Within r2SCAN, orthorhombic La<sub>2</sub>SiAs in Cmcm, orthorhombic is found to have a phonon-limited resistivity at room temperature along the most conductive direction (r2SCAN, with any spin-orbit correction) of 46.01 μΩ cm. tetragonal La<sub>2</sub>O (lanthanum oxide) in P4/mmm, tetragonal was studied in r2SCAN, where its phonon-limited resistivity at room temperature along the most conductive direction (r2SCAN, with any spin-orbit correction) equals 52.62 μΩ cm. orthorhombic intermetallic YAg<sub>6</sub>Zn<sub>6</sub> in Immm, orthorhombic was studied in r2SCAN, where its phonon-limited resistivity at room temperature along the most conductive direction (r2SCAN, with any spin-orbit correction) equals 16.59 μΩ cm. Within r2SCAN, hexagonal YBeSi (yttrium beryllium silicide) in P-6m2, hexagonal (spin-orbit: if heavy) is found to have a phonon-limited resistivity at room temperature along the most conductive direction (r2SCAN, with any spin-orbit correction) of 14.79 μΩ cm, a maximum-to-minimum directional resistivity ratio from r2SCAN with any spin-orbit coupling correction of 1.32, a ρ<sub>ph</sub>(77 K) from Ziman's formula (r2SCAN, with any SOC correction) of 1.26 μΩ cm, a d ln ρ<sub>e</sub>-ph/dT at room temperature (r2SCAN, SOC-corrected where applicable) of 0.425 % per K, a τ<sub>Drude</sub> (300 K, r2SCAN, SOC-corrected where applicable) of 14.5 fs and an unscreened plasma frequency (r2SCAN, spin-orbit corrected where applicable) of 4.58 eV. Within r2SCAN, hexagonal TiBeGe (titanium beryllium germanide) in P6<sub>3</sub>/mmc, hexagonal (spin-orbit: if heavy) is found to have a phonon-limited resistivity at room temperature along the most conductive direction (r2SCAN, with any spin-orbit correction) of 16.58 μΩ cm, a maximum-to-minimum directional resistivity ratio from r2SCAN with any spin-orbit coupling correction of 1.18, a ρ<sub>ph</sub>(77 K) from Ziman's formula (r2SCAN, with any SOC correction) of 1.71 μΩ cm, a d ln ρ<sub>e</sub>-ph/dT at room temperature (r2SCAN, SOC-corrected where applicable) of 0.413 % per K, a τ<sub>Drude</sub> (300 K, r2SCAN, SOC-corrected where applicable) of 33.1 fs and an unscreened plasma frequency (r2SCAN, spin-orbit corrected where applicable) of 2.83 eV. Within r2SCAN, tetragonal NbMo<sub>3</sub>N (niobium molybdenum nitride) in P4/nmm, tetragonal (spin-orbit: if heavy) is found to have a phonon-limited resistivity at room temperature along the most conductive direction (r2SCAN, with any spin-orbit correction) of 9.67 μΩ cm, a maximum-to-minimum directional resistivity ratio from r2SCAN with any spin-orbit coupling correction of 6.66, a phonon-limited electrical resistivity at 77 K from the Ziman formula of 1.61 μΩ cm, a d ln ρ<sub>e</sub>-ph/dT at room temperature (r2SCAN, SOC-corrected where applicable) of 0.389 % per K, a τ<sub>Drude</sub> (300 K, r2SCAN, SOC-corrected where applicable) of 18.3 fs and an unscreened plasma frequency (r2SCAN, spin-orbit corrected where applicable) of 4.45 eV. Within r2SCAN, Y4N3 in R-3m (spin-orbit: if heavy) is found to have a phonon-limited resistivity at room temperature along the most conductive direction (r2SCAN, with any spin-orbit correction) of 21.46 μΩ cm, a maximum-to-minimum directional resistivity ratio from r2SCAN with any spin-orbit coupling correction of 6.02, a phonon-limited electrical resistivity at 77 K from the Ziman formula of 2.26 μΩ cm, a d ln ρ<sub>e</sub>-ph/dT at room temperature (r2SCAN, SOC-corrected where applicable) of 0.437 % per K, a τ<sub>Drude</sub> (300 K, r2SCAN, SOC-corrected where applicable) of 20.4 fs and an unscreened plasma frequency (r2SCAN, spin-orbit corrected where applicable) of 2.84 eV. cubic intermetallic ScZrAl<sub>6</sub> in Fm-3m, cubic (spin-orbit: if heavy) was studied in r2SCAN, where its phonon-limited resistivity at room temperature along the most conductive direction (r2SCAN, with any spin-orbit correction) equals 10.87 μΩ cm, its maximum-to-minimum directional resistivity ratio from r2SCAN with any spin-orbit coupling correction equals 1.00, its ρ<sub>ph</sub>(77 K) from Ziman's formula (r2SCAN, with any SOC correction) equals 0.97 μΩ cm, its d ln ρ<sub>e</sub>-ph/dT at room temperature (r2SCAN, SOC-corrected where applicable) equals 0.399 % per K, its τ<sub>Drude</sub> (300 K, r2SCAN, SOC-corrected where applicable) equals 16.3 fs and its unscreened plasma frequency (r2SCAN, spin-orbit corrected where applicable) equals 5.26 eV. CaCoAl4As2 in R-3m (spin-orbit: if heavy) was studied in r2SCAN, where its phonon-limited resistivity at room temperature along the most conductive direction (r2SCAN, with any spin-orbit correction) equals 17.47 μΩ cm, its maximum-to-minimum directional resistivity ratio from r2SCAN with any spin-orbit coupling correction equals 45.86, its ρ<sub>ph</sub>(77 K) from Ziman's formula (r2SCAN, with any SOC correction) equals 2.03 μΩ cm, its d ln ρ<sub>e</sub>-ph/dT at room temperature (r2SCAN, SOC-corrected where applicable) equals 0.422 % per K, its τ<sub>Drude</sub> (300 K, r2SCAN, SOC-corrected where applicable) equals 25.1 fs and its unscreened plasma frequency (r2SCAN, spin-orbit corrected where applicable) equals 2.74 eV. Within r2SCAN, CaMg in Pm-3m (spin-orbit: if heavy) is found to have a phonon-limited resistivity at room temperature along the most conductive direction (r2SCAN, with any spin-orbit correction) of 8.22 μΩ cm, a maximum-to-minimum directional resistivity ratio from r2SCAN with any spin-orbit coupling correction of 1.00, a ρ<sub>ph</sub>(77 K) from Ziman's formula (r2SCAN, with any SOC correction) of 1.35 μΩ cm, a d ln ρ<sub>e</sub>-ph/dT at room temperature (r2SCAN, SOC-corrected where applicable) of 0.358 % per K, a τ<sub>Drude</sub> (300 K, r2SCAN, SOC-corrected where applicable) of 16.4 fs and an unscreened plasma frequency (r2SCAN, spin-orbit corrected where applicable) of 6.02 eV. Within r2SCAN, MgTi4N4 in I4/m (spin-orbit: if heavy) is found to have a phonon-limited resistivity at room temperature along the most conductive direction (r2SCAN, with any spin-orbit correction) of 11.39 μΩ cm, a maximum-to-minimum directional resistivity ratio from r2SCAN with any spin-orbit coupling correction of 2.90, a phonon-limited electrical resistivity at 77 K from the Ziman formula of 0.89 μΩ cm, a d ln ρ<sub>e</sub>-ph/dT at room temperature (r2SCAN, SOC-corrected where applicable) of 0.488 % per K, a τ<sub>Drude</sub> (300 K, r2SCAN, SOC-corrected where applicable) of 12.4 fs and an unscreened plasma frequency (r2SCAN, spin-orbit corrected where applicable) of 4.43 eV. orthorhombic RuSi (ruthenium silicide) in Pnma, orthorhombic (spin-orbit: if heavy) was studied in r2SCAN, where its phonon-limited resistivity at room temperature along the most conductive direction (r2SCAN, with any spin-orbit correction) equals 34.00 μΩ cm, its maximum-to-minimum directional resistivity ratio from r2SCAN with any spin-orbit coupling correction equals 1.07, its ρ<sub>ph</sub>(77 K) from Ziman's formula (r2SCAN, with any SOC correction) equals 3.66 μΩ cm, its d ln ρ<sub>e</sub>-ph/dT at room temperature (r2SCAN, SOC-corrected where applicable) equals 0.397 % per K, its τ<sub>Drude</sub> (300 K, r2SCAN, SOC-corrected where applicable) equals 11.3 fs and its unscreened plasma frequency (r2SCAN, spin-orbit corrected where applicable) equals 3.49 eV. Within r2SCAN, tetragonal TiSiAs in P4/nmm, tetragonal (spin-orbit: if heavy) is found to have a phonon-limited resistivity at room temperature along the most conductive direction (r2SCAN, with any spin-orbit correction) of 16.43 μΩ cm, a maximum-to-minimum directional resistivity ratio from r2SCAN with any spin-orbit coupling correction of 4.65, a ρ<sub>ph</sub>(77 K) from Ziman's formula (r2SCAN, with any SOC correction) of 2.58 μΩ cm, a d ln ρ<sub>e</sub>-ph/dT at room temperature (r2SCAN, SOC-corrected where applicable) of 0.389 % per K, a τ<sub>Drude</sub> (300 K, r2SCAN, SOC-corrected where applicable) of 10.1 fs and an unscreened plasma frequency (r2SCAN, spin-orbit corrected where applicable) of 4.66 eV. ScAl3 in I4/mmm was studied in r2SCAN, where its phonon-limited resistivity at room temperature along the most conductive direction (r2SCAN, with any spin-orbit correction) equals 12.44 μΩ cm. rhombohedral CrB<sub>2</sub> (chromium boride) in R-3m, rhombohedral (spin-orbit: if heavy) was studied in r2SCAN, where its phonon-limited resistivity at room temperature along the most conductive direction (r2SCAN, with any spin-orbit correction) equals 8.13 μΩ cm, its maximum-to-minimum directional resistivity ratio from r2SCAN with any spin-orbit coupling correction equals 2.05, its ρ<sub>ph</sub>(77 K) from Ziman's formula (r2SCAN, with any SOC correction) equals 0.52 μΩ cm, its d ln ρ<sub>e</sub>-ph/dT at room temperature (r2SCAN, SOC-corrected where applicable) equals 0.472 % per K, its τ<sub>Drude</sub> (300 K, r2SCAN, SOC-corrected where applicable) equals 18.7 fs and its unscreened plasma frequency (r2SCAN, spin-orbit corrected where applicable) equals 4.60 eV. tetragonal In<sub>4</sub>GeAs<sub>3</sub> in I-42m, tetragonal (spin-orbit: if heavy) was studied in r2SCAN, where its phonon-limited resistivity at room temperature along the most conductive direction (r2SCAN, with any spin-orbit correction) equals 48.92 μΩ cm, its maximum-to-minimum directional resistivity ratio from r2SCAN with any spin-orbit coupling correction equals 1.07, its ρ<sub>ph</sub>(77 K) from Ziman's formula (r2SCAN, with any SOC correction) equals 9.12 μΩ cm, its d ln ρ<sub>e</sub>-ph/dT at room temperature (r2SCAN, SOC-corrected where applicable) equals 0.354 % per K, its Drude scattering time τ at room temperature equals 9.8 fs and its unscreened plasma frequency ω<sub>p</sub> from the r²SCAN functional equals 3.15 eV.